At the GGA-PBEsol level, a Ge$_{In}$ center (11-fold site) in trigonal SrAg$_6$In$_4$ (P3) (1/12 substitution) shows a ΔE$_{sub}$ of 0.3 eV.
At the r2SCAN+rVV10 level, a neutral V$_{Y}$ center in cubic Y$_4$FeGa$_{12}$ (Im$\bar{3}$m) (calculated in a cell of 34 atoms) shows a spin polarization ratio near the Fermi energy of -12.99 % and a maximum spin magnetic moment on a single atom of 2.400 μ_B.